DFT-LDA run on Na2MgCd [P6_3/mmc, hexagonal] (remark: doubtful) finished: lowest optical phonon at the zone centre (negative if imaginary) = 39.80 cm⁻¹
DFT (PBEsol) run on ScAlO3 [R3m, rhombohedral] finished: lattice constant a = 3.206 Å, lattice constant c = 17.46 Å, density = 3.843 g/cm³, mean distance to the nearest neighbour = 1.911 Å, shortest distance from Al to its first shell of neighbours = 1.853 Å, longest distance from Al to its first shell of neighbours = 1.903 Å [measured: ScAlO3 (perovskite, Pnma): density 4.28 g/cm³]
DFT (PBEsol) run on La3FeAl2O9 [P4/mmm, tetragonal], at 4 GPa (remark: doubtful: the k-mesh, or the interpolation on it, may be too coarse) finished: largest spin moment on one atom = 2.191 μB
r²SCAN+rVV10 run on Pt3NiSi4 [Pmc21], +1.5% biaxial strain in the (001) plane, other dimensions held finished: density of states within about 0.4 eV of the Fermi level = 0.276 states/eV per atom
GW (G₀W₀@LDA) run on 2H-SnS2 [P-3m1] finished: calculated smallest direct gap = 2.587 eV [measured: smallest direct gap 2.88 eV (CdI2 type, single crystal, forbidden direct transitions, optical absorption)]
DFT (PBEsol) run on CaMg5SnGeO2 [Amm2, orthorhombic] finished: energy of formation = -1.2 eV per atom
vdW-DF-C09 run on NiTe [P6_3/mmc, hexagonal], on the lattice of CrTe finished: net moment = 0.0 μB per atom
DFT-LDA run on TaVRu2 [P4/mmm], -2.25% biaxial strain in the (001) plane finished: density of states within about 0.2 eV of the Fermi level = 0.855 states/eV per atom, mean Fermi velocity = 3.996 10⁵ m/s
BLYP run on TiCr2Ge6 [C222, orthorhombic], -1.5% biaxial strain in the (001) plane finished: volume = 16 Å³ per atom
DFT (PBE) run on ferroelectric LiTaO3, -0.5% biaxial strain in the (0001) plane (remark: doubtful) finished: hole mass (harmonic mean over directions) = 1.865 m_e
DFT (PBEsol) run on In2PAs [P-4m2] (remark: doubtful: the gap is so narrow that the bands may be crossed or inverted) finished: calculated smallest direct gap = 0.057 eV
DFT (PBEsol) run on SrHfCu8Ge2 [Cmmm, orthorhombic], -0.8% biaxial strain in the (010) plane finished: longest distance from Sr to its first shell of neighbours = 2.877 Å, strain normal to the (010) plane = 0.700 %
DFT (PBE) run on SnCSi6 [R3m, rhombohedral] (remark: doubtful) finished: density of states within about 0.2 eV of the Fermi level = 0.089 states/eV per atom
PET-OMAD-S (machine-learned potential) run on In3Ga2BN6 [P3m1, trigonal] finished: volume = 13 Å³ per atom
RPBE run on SnMoO5 [Pm, monoclinic] (remark: doubtful: it includes the strain energy of another functional's geometry) finished: energy of formation = -1.5 eV per atom
DFT (PBE) run on Sc4InN5 [R-3m, rhombohedral] (remark: doubtful: it includes the strain energy of another functional's geometry) finished: energy of formation = -1.7 eV per atom